Computed values

According to GGA-PBEsol, a neutral Cu-on-Ti antisite in ZrTiPd2Cu2Al2 (P-4m2) (32-atom cell, from the pure elements) has an energy of formation of 1.53 eV.
According to r²SCAN, the (1 1 0) surface of ScZrIrAg intermetallic (F-43m) (7.0 Å thick film) has a WF of 3.87 eV.
At the WC level, neutral aluminum on the cobalt site in CoAl3 intermetallic (Cmcm) (cell size N_atoms = 24) shows an electronic DOS in a window of about ±0.4 eV centered on the Fermi energy of 0.339 states/eV per atom.
According to HSE, the (0 0 1) surface of TaRh2 intermetallic (Pnma) (12.3 Å thick film) (remark: doubtful: it includes the strain energy of another functional's geometry) has an E_surf of 2.47 J/m^2.
At the r2SCAN+rVV10 level, a bismuth dopant on a lead site (site 2 of 2) in lead oxide (PbO) (P6_3mc) (site fraction 1/16) shows a substitution energy E_sub of 1.18 eV.
According to r²SCAN, Al8As5In2Sb5 (P1) has a calculated largest gap near E_F of 0.768 eV and a calculated gap between the highest occupied and lowest unoccupied levels of 0.768 eV.
At the PBEsol+D3(BJ) level, a neutral missing bromine atom (site 3 of 3) in Br5SbSr4 (C2/m) (vs. pure elements, 30 atoms/cell) (remark: doubtful: it includes the strain energy of another functional's geometry) shows an energy of formation of 5.56 eV.
According to HSE, neutral molybdenum on the sulfur site (next to 2 Mo and 1 W) in a sheet of zirconium tungsten molybdenum sulfide (ZrWMoS6) (vs. pure elements, 27 atoms/cell) (remark: doubtful: it includes the strain energy of another functional's geometry) has an energy of formation of 3.59 eV.
At the MACE-MPA-0 (machine-learned potential) level, YSc4Pd5 (P4/mmm) shows an E_form of -0.89 eV per atom.
At the r²SCAN level, the (1 0 0) surface of Hf2In4Ga intermetallic (P4/mbm) (5.0 Å thick film) shows a ⟨d_NN⟩ of 3.007 Å, a film thickness (nucleus to nucleus) of 5.301 Å and a minimum atomic pair distance r_min of 2.952 Å.
According to GGA-PBEsol, an antimony dopant on a phosphorus site (3-fold site) in As3B2In3P2 (Cm) (site fraction 1/6) (remark: doubtful: it relaxed to a cell whose proportions differ from the given one's by over 8%) has an electronic DOS in a window of about ±0.4 eV centered on the Fermi energy of 0.073 states/eV per atom.
According to GGA-PBEsol, the (101) surface of IrCo4 (I4/mmm) (7.6 Å film) has a calculated energy gap of 0.00 eV.